Calculated properties

Within r2SCAN, the (011) surface of Zr8O3N (space group P2/m) is found to have a work function φ of 3.1 eV.